ωB97M-V/C-PCM//B3LYP-D4 predicts that the reaction of OH⁻(aq) with the low-k SiOCH model cluster Si(OSiH3)3-CH3 that cleaves the Si–C bond (3 extra explicit H2O, [etchant] = 1 M, associative pathway) (remark: this method missed its lab check; the change with temperature is unreliable; B3LYP-D4 and ωB97M-V disagree, so the saddle may be misplaced) has a log10 of the Eyring rate constant per bond (s⁻¹) at 80 °C and 1 M etchant of -8.3. HSE06-D3(BJ)//r²SCAN+rVV10 predicts that the reaction O-H* + Hf(NMe2)4 → O-Hf(NMe2)3* + HNMe2 (Hf(NMe2)4 = tetrakis(dimethylamido)hafnium) at a full inhibitor layer of trimethoxy(propyl)silane (bound by Si(nPr)(OMe)3 + H* → SiC5H13O2* + CH4O; 2.0 per nm²), less one molecule per cell, on amorphous WO3 with 4.1 OH per nm² (a model of tungsten's native oxide) (1.46 nm² cell) (remark: not checked against measurements; from a constrained structure, not a true saddle; one patch of a glass that a learned potential made) has an apparent activation energy relative to the separated reactants of -0.91 eV, a barrier height measured from the adsorbed state of 0.22 eV and an E_TS(inhibited) − E_TS(uninhibited), each at its best site of 0.34 eV.